Computed values

- reaction Rh(C2H4)2(Cp)* → Rh(cyclo[CCHCHCHCH])(C2H4)2* + H* on Rh(111): RPBE//rev-vdW-DF2 ETS relative to the gas-phase reactant 0.84 eV
- reaction Ru(C2H5)Cp(CO)2* → Ru(C2H4)Cp(CO)2* + H* on Ru(0001) precovered with 7.5 NH per nm², slab area 1.59 × 10⁻¹⁴ cm² per cell: RPBE//rev-vdW-DF2 ETS relative to the gas-phase reactant 2.42 eV, TS energy shift, covered minus clean surface, gas-referenced 1.78 eV
- SiH4(ads) → SiH3(ads) + H(ads) on Mo(110) at an O precoverage of 8.0 nm⁻², slab area 1.12 × 10⁻¹⁴ cm² per cell: RPBE//rev-vdW-DF2 (remark: the layer rearranges into a higher form than its reference, and a lower one may exist; the top lies below the separated reactants or products) ETS relative to the gas-phase reactant -1.20 eV
- (CH3)2NNH2* → N(CH3)2* + NH2* on Ir(111) precovered with 11.6 F atoms/nm², slab area 1.03 × 10⁻¹⁴ cm² per cell: RPBE//rev-vdW-DF2 (remark: any barrier to entering the layer is left out) ETS relative to the gas-phase reactant -1.23 eV